DFT results

[r²SCAN] KRbSiF2Cl4 (Cm): avg. distance from K to its 11 NNs = 3.347 Å